Calculated properties

Formula  Symmetry  System  Method  Remark  Result
Ru  P63/mmc  atomic S_ads on the (0001) face, unreconstructed vicinal (01-19) surface, close-packed A-type step (square microfacet), alternating A and B steps, average terrace width 10.5 Å, one S per 8.1 Å of step length, S in an fcc hollow site at the step, bound to 1 step-edge and 2 terrace Ru atoms  DFT (PBEsol)  -  Δz above the unrelaxed step-edge atoms 1.68 Å; signed horizontal distance from the ideal, unrelaxed step edge (downhill positive) -1.50 Å; minimum S-Ru distance 2.31 Å
MFM capacitor at 0 V (ferroelectric: tetragonal P4mm PbZr0.5Ti0.5O3 (001), both electrodes: Ag (001))  -  16 cation planes thick, ending in (Zr,Ti)O2 below and PbO above, ordered alloy, fcc Ag strained to fit the film, single domain, polarized away from the top interface, at the interface that the polarization points away from  r2SCAN+rVV10  not checked against measurements; an interface reacted  interface distance d from the film's terminal cations to the electrode's first atomic layer 2.52 Å; rumpling of the electrode's first atomic plane 0.00 Å; QTAIM charge per unit area on the closer half of the electrode 2.25 e/nm²; average net charge on the film's outermost oxygen atoms from Bader analysis -1.18 e; height of the film's outermost O atom relative to its last cation plane 1.07 Å
single Hf atom adsorbed at a close-packed step of Ir(100)  -  -  r2SCAN+rVV10  this method missed its lab check on metal adatoms  adsorption energy at the step foot, relative to the free atom (negative = bound) -9.739 eV
the transition state of the gas-phase protolysis Ti(CH3)Cl3 + N2H4 → Ti(NH2NH)(CH3)Cl2 + HCl  -  singlet path  ωB97X-D3(BJ)  -  Ti-Cl distance (breaking bond) 3.98 Å; Mayer bond order for the Ti-Cl bond being cleaved 0.03; H-N distance (breaking bond) 1.24 Å; Mayer bond order for the H-N bond being cleaved 0.47; Ti···N separation in the nascent bond 1.99 Å; MBO of the forming Ti–N bond 1.21